DFT results

Crystal	Functional	Remark	Result
Ti3B4(001) [Immm] on top of Cu3Al(100) [Pmmn]	r2SCAN+rVV10	-	work of separation 3.07 J/m²; shortest distance across 2.40 Å; contact potential -1.13 eV
Bi(0001) on an YVO4(110) (zircon structure) substrate	r2SCAN+rVV10 with HSE06 band edges	-	electron barrier 0.389 eV
Mg(0001) [P63/mmc] on top of MoS2(0001) [P63/mmc], lattice match 2	r2SCAN+rVV10	this method failed a lab check: work of separation	work of separation 0.515 J/m²
B(11-20) [R-3m]/SiO2(01-11) [P3221]	r2SCAN+rVV10 with HSE06 band edges	-	valence offset (film less substrate) 5.04 eV; conduction offset (film less substrate) -0.767 eV
CaHBr(001) [P4/nmm] on top of SmSF(001) [P4/nmm]	r2SCAN+rVV10	-	work of separation 0.624 J/m²; shortest distance across 3.09 Å; interface dipole -0.338 eV
Fm-3m VN(100) on Pnnm FeP2(101)	r2SCAN+rVV10	this method failed a lab check: work of separation	work of separation 1.78 J/m²
HgI2(001) [P42/nmc] on top of Al2O3(01-12) [R-3c]	r2SCAN+rVV10	-	work of separation 0.256 J/m²; shortest distance across 3.06 Å; interface dipole -0.242 eV
Pt(111) [Fm-3m] on top of FeAl6(001) [Cmcm], lattice match 4	r2SCAN+rVV10	-	work of separation 4.74 J/m²; shortest distance across 2.40 Å; contact potential 1.20 eV
ZrGeTe4(010) [Cmc21] on top of Bi2TeO6(010) [Cmce]	r2SCAN+rVV10	-	work of separation 0.234 J/m²; shortest distance across 2.12 Å; interface dipole -0.363 eV
GaPO4(0001) [P3121]/Ta2O5(100) [C2/c], lattice match 2	r2SCAN+rVV10 with HSE06 band edges	-	valence offset (film less substrate) -0.814 eV; conduction offset (film less substrate) 1.21 eV
ZnS(110) [F-43m]/CuInS2(110) [I-42d]	r2SCAN+rVV10 with HSE06 band edges	-	valence offset (film less substrate) -0.965 eV; conduction offset (film less substrate) 1.25 eV
ZnS(10-10) [P63mc] [4H polytype]/SrV2O6(100) [Pnma]	r2SCAN+rVV10 with HSE06 band edges	-	valence offset (film less substrate) 3.06 eV; conduction offset (film less substrate) 2.30 eV
Au(001) on a CaTiO3(001) (orthorhombic perovskite structure) substrate	r2SCAN+rVV10 with HSE06 band edges	-	electron barrier 0.914 eV
P63/mmc YSF(10-10) on Pnma Sb2Se3(101)	r2SCAN+rVV10 with HSE06 band edges	-	valence offset (film less substrate) -1.15 eV; conduction offset (film less substrate) 1.04 eV
Mg0.8Tb0.2O1.1/4H-SiC gate stack	dielectric-dependent PBE0	a learned potential made the glass; 4f levels left out	calculated insulator gap 5.55 eV
monolayer PtTe2 stacked on monolayer GaGeTe	HSE06 with r2SCAN's spin-orbit shift	-	calculated lower sheet's gap 1.58 eV; calculated upper sheet's gap 0.646 eV
Fm-3m PbSe(100) on Fm-3m Li2S(110)	r2SCAN+rVV10 with HSE06 band edges	-	valence offset (film less substrate) 1.69 eV; conduction offset (film less substrate) -2.32 eV
Ag(001) on a Na2O(110) (antifluorite structure) substrate	r2SCAN+rVV10 with HSE06 band edges	-	electron barrier 1.30 eV
LaS(100) [Fm-3m] on top of CuAlO2(10-10) [P63/mmc]	r2SCAN+rVV10	-	shortest distance across 2.58 Å; interface dipole -1.50 eV
Ta5Si3(110) [I4/mcm] on top of Cs2S3(110) [Cmc21]	r2SCAN+rVV10	this method failed a lab check: work of separation	work of separation 1.44 J/m²
AlAs0.375Sb0.625/InAs0.6875P0.3125 on InP(001)	HSE06 + SOC	-	electron barrier from the first layer into the second -0.935 eV; hole barrier from the first layer into the second 0.152 eV; calculated first layer's gap 1.41 eV; calculated second layer's gap 0.631 eV
Si2CN4(100) [Aea2]/GaF3(10-14) [R-3c]	r2SCAN+rVV10 with HSE06 band edges	-	valence offset (film less substrate) 4.45 eV; conduction offset (film less substrate) 2.46 eV
BeSe(110) [F-43m]/Rb2PtC2(10-10) [P-3m1]	r2SCAN+rVV10 with HSE06 band edges	-	valence offset (film less substrate) -3.22 eV; conduction offset (film less substrate) -1.37 eV
Ag(111) [Fm-3m] on top of Ba3Nb2O8(0001) [R-3m], lattice match 2	r2SCAN+rVV10	this method failed a lab check: work of separation	work of separation 0.422 J/m²